Relaxed structures from a DFT study of the reaction MoO2(acac)2* → MoO2(acac)* + acac* on Mo(321) precovered with 16.2 B per nm²

They can include metastable forms and reference structures, such as a clean host or a free molecule. Learned potentials proposed many of the starting structures, and made any amorphous part.

A slab (B27Mo99), relaxed in rev-vdW-DF2 with the first 45 atoms held:
126
Lattice="13.6343 0 0 -5.9991 12.2436 0 0 0 30" pbc="T T F"
Mo 0 0 6
Mo 2.363 1.36 6
Mo 4.727 2.721 6
Mo 7.09 4.081 6
Mo 9.453 5.442 6
Mo -1.818 6.802 6
Mo 0.545 8.162 6
Mo 2.909 9.523 6
Mo 5.272 10.883 6
Mo 9.271 0.291 6.841
Mo 11.635 1.652 6.841
Mo 0.364 3.012 6.841
Mo 2.727 4.373 6.841
Mo 5.09 5.733 6.841
Mo 7.453 7.093 6.841
Mo -3.818 8.454 6.841
Mo -1.454 9.814 6.841
Mo 0.909 11.175 6.841
Mo 4.908 0.583 7.683
Mo 7.272 1.943 7.683
Mo 9.635 3.304 7.683
Mo -1.636 4.664 7.683
Mo 0.727 6.025 7.683
Mo 3.09 7.385 7.683
Mo 5.454 8.745 7.683
Mo 7.817 10.106 7.683
Mo -3.454 11.466 7.683
Mo 0.545 0.875 8.525
Mo 2.909 2.235 8.525
Mo 5.272 3.595 8.525
Mo 7.635 4.956 8.525
Mo 9.998 6.316 8.525
Mo -1.272 7.677 8.525
Mo 1.091 9.037 8.525
Mo 3.454 10.397 8.525
Mo 5.817 11.758 8.525
Mo 9.817 1.166 9.366
Mo 12.18 2.526 9.366
Mo 0.909 3.887 9.366
Mo 3.272 5.247 9.366
Mo 5.636 6.608 9.366
Mo 7.999 7.968 9.366
Mo -3.272 9.328 9.366
Mo -0.909 10.689 9.366
Mo 1.454 12.049 9.366
Mo 3.093 0.099 10.183
Mo 5.473 1.458 10.213
Mo 7.818 2.832 10.228
Mo 10.186 4.196 10.229
Mo -1.082 5.56 10.227
Mo 1.268 6.913 10.21
Mo 3.652 8.277 10.176
Mo 6.014 9.612 10.178
Mo -5.257 10.969 10.165
Mo 1.078 1.773 11.049
Mo 3.448 3.088 10.954
Mo 12.371 0.427 11.054
Mo 5.852 4.496 11.073
Mo 8.198 5.84 11.106
Mo -3.075 7.191 11.059
Mo -0.695 8.591 11.112
Mo 1.663 9.968 11.057
Mo 4.019 11.329 11.067
Mo 8.033 0.72 11.94
Mo 10.394 2.057 11.914
Mo -0.911 3.45 11.914
Mo 1.46 4.766 11.886
Mo 3.835 6.143 11.892
Mo 6.202 7.47 11.938
Mo 8.585 8.807 11.938
Mo -2.702 10.182 11.895
Mo -0.395 11.602 11.917
Mo 6.588 10.477 12.593
Mo -4.692 11.825 12.623
Mo 1.979 7.862 12.694
Mo 4.292 9.222 12.711
Mo 3.607 0.935 12.763
Mo 6.03 2.367 12.791
Mo 8.443 3.721 12.777
Mo 10.828 5.102 12.784
Mo -0.387 6.456 12.817
Mo 3.905 3.788 13.28
Mo 1.528 2.578 13.547
Mo 2.11 10.878 13.536
Mo 12.912 1.19 13.615
Mo -2.541 8.007 13.568
Mo -0.047 9.389 13.693
Mo 4.632 12.08 13.668
Mo 6.158 5.283 13.79
Mo 8.618 6.61 13.758
Mo 8.403 1.529 14.347
Mo 10.812 2.727 14.331
Mo 6.594 8.309 14.343
Mo 5.964 0.064 14.391
Mo -0.466 4.155 14.431
Mo 2.05 5.441 14.425
Mo 4.215 6.86 14.388
Mo -2.352 10.82 14.383
B 2.907 8.906 14.546
Mo 8.765 9.725 14.451
B 0.991 7.476 14.614
B 2.163 0.508 14.699
B 7.088 3.435 14.746
B 4.719 1.93 14.77
B 9.615 4.74 14.809
B 8.007 4.772 14.838
B 5.452 10.291 14.811
B 3.765 10.357 14.829
B 6.783 11.341 14.761
B -5.35 11.976 14.843
B -1.532 6.146 14.933
B 5.375 3.512 15.042
B -0.659 7.677 15.14
B 4.548 8.892 15.13
B 3.83 0.558 15.17
B 2.971 1.986 15.2
B 6.34 2.071 15.246
B 11.19 4.712 15.234
B 0.159 6.159 15.194
B 10.395 6.286 15.2
B 2.705 3.607 15.335
B 4.161 4.778 15.276
B 9.594 7.788 15.421
B -1.472 9.098 15.448
B -3.111 9.159 15.635
B -2.333 7.645 15.835
